Calculated properties

Si(001) with a nitrided SiO2 layer, Si dangling bond (backed by three Si, a model of the Pb1 centre) near the interface, 0.6 Å into the Si from interface 2, Fermi level at the VBM of Si, against H2 molecules
functional: DFT (r2SCAN)
remark: one site in one model; not checked against measurements
formation energy relative to the H-passivated site (q = +1): 1.55 eV
formation energy relative to the H-passivated site (q = 0): 1.18 eV
formation energy relative to the H-passivated site (q = -1): 1.81 eV